Computed values

beta-NpBr3 by r2SCAN+rVV10 → number of electrons in occupied 6d states per Np atom 1.8, number of electrons in occupied 5f states per Np atom 4.2, occupied Np 5f band center relative to the valence band maximum -0.34 eV, number of electrons in occupied 4p states per Br atom 5.3, occupied Br 4p band center relative to the valence band maximum -3.11 eV
CaNi2Al8 (Pbam) by r²SCAN → number of electrons in occupied 3d states per Ni atom 8.9, centroid of the occupied Ni 3d PDOS (EF = 0) -3.11 eV, number of electrons in occupied 3p states per Al atom 2.3, centroid of the occupied Al 3p PDOS (EF = 0) -4.11 eV
PtSnP (P2_1/c) by r²SCAN → number of electrons in occupied 3p states per P atom 3.6, centroid of the occupied P 3p PDOS (EF = 0) -4.12 eV
MnInGaO4 (Imma) by r2SCAN+U → number of electrons in occupied 4s states per Ga atom 0.5, occupied Ga 4s band center relative to the valence band maximum -7.21 eV, number of electrons in occupied 4p states per Ga atom 0.8, occupied Ga 4p band center relative to the valence band maximum -5.01 eV, number of electrons in occupied 2p states per O atom 5.0, occupied O 2p band center relative to the valence band maximum -3.98 eV
Zr(IO3)4 (P4/n) by r2SCAN+rVV10 → number of electrons in occupied 4d states per Zr atom 1.7, occupied Zr 4d band center relative to the valence band maximum -3.63 eV, number of electrons in occupied 5p states per I atom 2.2, occupied I 5p band center relative to the valence band maximum -4.97 eV, number of electrons in occupied 2p states per O atom 4.9, occupied O 2p band center relative to the valence band maximum -2.25 eV
HfMoAl (Amm2) by r²SCAN → number of electrons in occupied 5d states per Hf atom 2.9, centroid of the occupied Hf 5d PDOS (EF = 0) -1.85 eV, number of electrons in occupied 4d states per Mo atom 5.4, centroid of the occupied Mo 4d PDOS (EF = 0) -2.24 eV, number of electrons in occupied 3p states per Al atom 2.3, centroid of the occupied Al 3p PDOS (EF = 0) -3.22 eV
Eu2BN2Cl (R-3m) by r²SCAN → number of electrons in occupied 5d states per Eu atom 0.9, centroid of the occupied Eu 5d PDOS (EF = 0) -5.40 eV, number of electrons in occupied 4f states per Eu atom 6.9, centroid of the occupied Eu 4f PDOS (EF = 0) -0.29 eV, number of electrons in occupied 2p states per B atom 1.4, centroid of the occupied B 2p PDOS (EF = 0) -5.54 eV
Ca2Rh3IrGe4 (P-4m2) by r²SCAN → number of electrons in occupied 4p states per Ge atom 3.0, centroid of the occupied Ge 4p PDOS (EF = 0) -3.84 eV
Sr2CuAgN (P4/mmm) by r²SCAN → number of electrons in occupied 3d states per Cu atom 9.5, centroid of the occupied Cu 3d PDOS (EF = 0) -3.47 eV, number of electrons in occupied 4d states per Ag atom 9.9, centroid of the occupied Ag 4d PDOS (EF = 0) -5.37 eV, number of electrons in occupied 2p states per N atom 4.7, centroid of the occupied N 2p PDOS (EF = 0) -3.21 eV
SrRh2B2N (I4/mmm) by r²SCAN → number of electrons in occupied 4d states per Rh atom 8.3, centroid of the occupied Rh 4d PDOS (EF = 0) -2.38 eV, number of electrons in occupied 2p states per B atom 2.1, centroid of the occupied B 2p PDOS (EF = 0) -4.52 eV, number of electrons in occupied 2p states per N atom 4.3, centroid of the occupied N 2p PDOS (EF = 0) -5.19 eV
BaMgSb2 (I4/mmm) by r2SCAN+rVV10 → number of electrons in occupied 5p states per Ba atom 6.0, centroid of the occupied Ba 5p PDOS (EF = 0) -13.59 eV, number of electrons in occupied 5s states per Sb atom 1.8, centroid of the occupied Sb 5s PDOS (EF = 0) -8.89 eV, number of electrons in occupied 5p states per Sb atom 4.3, centroid of the occupied Sb 5p PDOS (EF = 0) -2.09 eV
Y6PdTe2 (Pnma) by r2SCAN+rVV10 → number of electrons in occupied 4d states per Y atom 2.1, centroid of the occupied Y 4d PDOS (EF = 0) -1.67 eV, number of electrons in occupied 4d states per Pd atom 9.2, centroid of the occupied Pd 4d PDOS (EF = 0) -3.51 eV, number of electrons in occupied 5s states per Te atom 1.6, centroid of the occupied Te 5s PDOS (EF = 0) -12.49 eV